Simulation summary

Q: What does HSE give for triclinic ordered Zn0.5Cd0.5N6 (P1)?
A: The calculated band gap is 4.6 eV.

Task: estimate the DD-RSH-CAM result for orthorhombic BiAlO3 (Amm2).
Answer: calculated band gap 4.1 eV

Task: estimate the rev-vdW-DF2 result for alpha-O (at 4.5 GPa).
Answer: calculated band gap 0.3 eV

Q: What does HSE give for rhombohedral GeSbTe3 (R3m) (-1.6% uniaxial strain along [1-100])?
A: The calculated band gap is 0.0 eV.